Calculated properties

HSE06 on r2SCAN+rVV10 geometries predicts that a slab model of the orthorhombic Pca21 HfO2 (001) surface (free-standing, 6 cation layers) (polar c direction, ε_∥ = -3% (biaxial), each 25 Å² cell carrying 1 extra OH⁻ on its positive surface and 1 extra H⁺ on its negative surface) (remark: not checked against measurements; sensitive to the arrangement of H; the k-mesh can miss a band edge) has an ionization potential (IP) on the positive-polarization side of 6.92 eV, an ionisation energy I of the surface with negative bound charge of 7.45 eV, an EA of the positively polarized surface of 2.34 eV, an electron affinity χ of the negatively poled surface of 2.87 eV and a calculated energy gap (counting any surface states) of 4.59 eV.
one-shot HSE06 on r2SCAN+rVV10 orbitals and geometries gives a slab model of the orthorhombic Pca21 Hf0.5Zr0.5O2 (111) surface (free-standing, 5 cation layers) ([001] polar axis, Hf and Zr on alternating atomic planes, NH3 adsorbed on both surfaces at 3 per 45 Å² each) (remark: this method missed its lab check; sensitive to the arrangement of H; the k-mesh can miss a band edge) an IP (bulk VBM, P⁺ surface) of 4.68 eV and an E_vac − E_VBM(bulk) at the negative polar surface of 6.02 eV.